DFT results

crystal	space group	system	theory	remark	result
(101̄0)-oriented Ga₅RhZr₃ surface	P6̄2m	11.4 Å thick	DFT-r2SCAN	-	DOS near EF (about ±0.2 eV) 0.272 states/eV per atom
Cr₃V	Cmcm	-	SOGGA	-	computed Eg 0.00 eV
ferrosoferric oxide (Fe₃O₄)	Amm2	Re replacing Fe (Re_Fe) (site 1 of 2), 1-in-18 replacement	DFT-HSE06	-	DOS near EF (about ±0.4 eV) 0.068 states/eV per atom; spin polarization P close to the Fermi level -53.25 %; total spin magnetic moment of the cell 1 μ_B; maximum site-projected spin moment 4.059 μ_B
Ba4LaO5	I4	(100) surface, 12.8 Å film	DFT-PBEsol	-	WF 2.34 eV
KPrS2	R-3m	(11-20) surface, 4.1 Å film	MS0	-	E_vac − E_VBM 4.35 eV
WMo3S7Te	Pm	Bi substituting for Mo (site 2 of 3), 1 in 12	DD-RSH-CAM	doubtful	computed energy of the lowest unoccupied state relative to the highest occupied state 0.000 eV; total spin magnetic moment of the cell 0.500 μ_B; maximum site-projected spin moment 0.117 μ_B
(101̄0)-oriented Cu₂GaPtSc₄ surface	R3̄m	5.3 Å thick	DFT-r2SCAN	-	DOS near EF (about ±0.2 eV) 0.802 states/eV per atom
Ag₂Ba₂O₂Se₂Zn	I4/mmm	-	DFT-r2SCAN	-	mean atomic volume 20.1 Å^3/atom
(010)-oriented Al₂InP₃ surface	Cc	5.9 Å thick	r²SCAN+D4	-	EA 4.66 eV
Al₄CN₂O	I4̄2m	neutral N antisite on the C site (N_C), 40-atom supercell, referenced to the pure elements	MACE-MPA-0 (machine-learned potential)	-	energy of formation -2.41 eV
(110)-oriented AgAu₂CuSn₂ surface	Cmme	10.6 Å thick	PET-OMat-S (machine-learned potential)	-	surface energy γ 0.54 J m⁻²
MgSSe₇Zn₇	Cm	neutral Mg antisite on the Zn site (Mg_Zn) (site 5 of 5), 32-atom supercell, referenced to the pure elements	MACE-MPA-0+D3(BJ) (machine-learned potential)	-	energy of formation -1.10 eV
(010)-oriented CdS₂Se₂Zn₃ surface	Cm	5.9 Å thick	DFT (LDA)	-	EA 3.83 eV
(101̄0)-oriented Al₆NiZn₂ surface	P6̄2m	6.0 Å thick	DFT-PBEsol	-	WF 4.52 eV
Sb2CrS6	P-1	P substituting for S (next to 1 Cr and 2 Sb), 1 in 24	rVV10	-	lattice parameter along the a axis 3.660 angstrom; b 7.211 angstrom; lattice parameter c 8.021 angstrom; average bond length at the dopant site (3 nearest neighbors) 2.547 angstrom; relative change in mean atomic volume -0.135 %
Ni5Si3	P63/mcm	neutral Si vacancy, 32-atom cell	DFT-HSE06	doubtful: the average over energy may be far from the value at the Fermi level itself, and can even change the other way	DOS near EF (about ±0.4 eV) 0.259 states/eV per atom
CaMg4Sn3	P4/mmm	neutral Ca-on-Sn antisite (8-fold site), 32-atom cell, from the pure elements	DFT-r2SCAN	-	energy of formation 3.82 eV
CuMgNi₅Sc₅	Cm	-	DFT-r2SCAN	-	mean atomic volume 15.5 Å^3/atom
TiMn2O6	P-31m	(10-10) surface, 4.1 Å film	DFT-PBEsol	not the ground state; doubtful	WF 5.56 eV
Al₅Ti₂	I4/mmm	vanadium replacing Ti, 1-in-10 replacement	TPSS	-	DOS near EF (about ±0.4 eV) 0.699 states/eV per atom
Zn3SSe2	P3m1	neutral S vacancy (site 1 of 2), 36-atom cell, from the pure elements	DFT-HSE06	doubtful: it includes the strain energy of another functional's geometry	energy of formation 3.86 eV
PtY₂Zn₅	P2₁/m	neutral Pt antisite on the Zn site (Pt_Zn) (9-fold site), 32-atom supercell, referenced to the pure elements	DFT-r2SCAN	-	energy of formation -1.06 eV
Br₂Cl₂HfI₂Zr	C2	-	r²SCAN+D3(BJ)	-	alloy formation enthalpy from the C2 parent compounds HfZrI₄Cl₂ and HfZrBr₄Cl₂ 0.883 meV per atom
Mg2TiO4	P4122	Au substituting for Mg (4-fold site), 1 in 8	DFT-HSE06	-	lattice parameter along the a axis 5.988 angstrom; lattice parameter c 8.553 angstrom; average bond length at the dopant site (4 nearest neighbors) 2.187 angstrom; relative change in mean atomic volume 2.556 %
Y2Ga3Al3	Pmmm	neutral Y vacancy, 32-atom cell, from the pure elements	WC	doubtful: it includes the strain energy of another functional's geometry	energy of formation 2.89 eV
S₆SnTiV	R3	-	rev-vdW-DF2	-	DOS near EF (about ±0.2 eV) 0.292 states/eV per atom
B₂CoLaRu	I4̄m2	neutral B antisite on the Ru site (B_Ru), calculated in a cell of 25 atoms	r²SCAN-L	-	DOS near EF (about ±0.4 eV) 0.532 states/eV per atom
Ag2HgGeS3Te	Cm	(010) surface, 12.0 Å film	DFT-PBEsol	-	E_vac − E_VBM 5.65 eV
AlO₃Sn	P3̄1m	-	HISS	-	computed direct gap Eg,dir 4.275 eV; direction-averaged hole mass mh (harmonic mean) 0.530 mₑ
(110)-oriented AuCuSi surface	F4̄3m	10.1 Å thick	SevenNet-0 (machine-learned potential)	-	surface energy γ 0.62 J m⁻²
BrCl₅Cs₂Ni	I4mm	-	DFT-PBEsol	-	computed largest eigenvalue gap in the neighborhood of the Fermi level 0.469 eV; computed energy of the lowest unoccupied state relative to the highest occupied state 0.469 eV
YSiTe3	P-31m	sheet, 3 layers	v2-sregTM	-	effective mass of electrons 0.35 mₑ